formula  space group  theory  alloy formation enthalpy from the R3m parent compounds Cd2Zn3S2Se3 and Cd2Zn3Te2Se3 [meV atom⁻¹]
Cd2Zn3TeSSe3  Pm, No. 6  r²SCAN  2.394